HgPbS2 (space group P-4m2) / r2SCAN / formation energy per atom -0.3 eV/atom
TaPtSi (space group P-62m) / vdW-DF-cx (remark: doubtful: it includes the strain energy of another functional's geometry) / formation energy per atom -0.7 eV/atom
Ni6AgCu (space group C2/m) / HSE06 (remark: doubtful) / formation energy per atom 0.0 eV/atom
Ba2Ir3Pt (space group Cm) / PET-OMat-S (machine-learned potential) / formation energy per atom -0.2 eV/atom
Cu4CdSi2S7 (space group C2) / MACE-MPA-0 (machine-learned potential) / min. optical phonon freq. at Γ (imag. as negative) 60.68 cm⁻¹
Mo2SSe3 (space group P-1) / r2SCAN+rVV10 / formation energy per atom -0.7 eV/atom
Co2CuIn2 (space group I4/mmm), +2.4% axial strain along [100] at fixed cross-section / vdW-DF2 / magnetic moment 0.6 μB/atom
C38H22 (space group P2_1/c), at 0.5 gigapascals / PBEsol+D3 (remark: doubtful) / electron effective mass m* 3.22 m_e
Sr2AuAsO6 (space group C2/m), ε_biax = +1.5% in the (010) plane / HSE06 / lattice parameter along the a axis 10.81 Å / unit cell dimension b 5.213 Å / lattice constant c 5.129 Å / density ρ 6.724 g/cc / mean NN distance 1.993 Å / smallest first-neighbour distance of arsenic 1.777 Å
ZnCd3SeTe3 (space group R3m) / PET-OMAD-S (machine-learned potential) / min. optical phonon freq. at Γ (imag. as negative) 24.48 cm⁻¹
CoPt3 (space group Pm-3m) / WC / N(E) within ~0.2 eV of E_F 1.377 states/eV per atom / mean Fermi velocity ⟨v_F⟩ 3.336 10⁵ m/s / spin polarization near E_F -39.68 % / largest single-site spin moment (m_max) 1.873 μB / magnetocrystalline anisotropy K per atom (K > 0 for an easy axis) 0.000 meV/atom / uniaxial magnetocrystalline anisotropy constant K_u (positive for easy axis) 0.000 MJ/m³ [experimental value: ordered moment = 1.64 μB (Cu3Au type, for Co, atomically ordered); CoPt3 (phase not stated): magnetic anisotropy constant = 0.38 MJ/m³ (uniaxial perpendicular Ku, polycrystalline MBE film grown on silica at 300 C)]
Hf3Cr2In3 (space group Immm), ferromagnetic (010) planes stacked antiferromagnetically / r2SCAN / N(E) within ~0.4 eV of E_F 0.578 states/eV per atom / largest single-site spin moment (m_max) 3.447 μB